First-principles data

Task: estimate the a learned potential (on structures that it relaxed and DFT didn't) result for LiMg2Ga (Fm-3m) (ion: H, by: interstitial, directions: 3).
Answer: Em (H_i, 3D, MLIP) 0.36 eV

Task: estimate the a learned potential (on structures that it relaxed and DFT didn't) result for LiMg₃ (P6₃/mmc) (ion: H, by: interstitial, directions: 3).
Answer: Em (H_i, 3D, MLIP) 0.27 eV